{"compound": "zinc-blende Ge0.5Si0.5", "system": "S substituting for Ge", "method": "r²SCAN with HSE06 band edges", "remark": "further charges may be stable", "number of unpaired electrons per defect of charge +2": 0.00, "number of unpaired electrons per defect of charge +1": 1, "number of unpaired electrons per defect of charge 0": 0.00}
{"compound": "ordered ZnSe0.2S0.8", "space_group": "I-4m2", "system": "antisite Se on the Zn sublattice, Wyck. 4e, frac. coords [0, 0, 0.2]", "method": "r²SCAN with HSE06 band edges", "number of unpaired electrons per defect of charge +2": 0.00, "number of unpaired electrons per defect of charge +1": 1, "number of unpaired electrons per defect of charge 0": 0.00, "number of unpaired electrons per defect of charge -1": 1, "number of unpaired electrons per defect of charge -2": 0.00}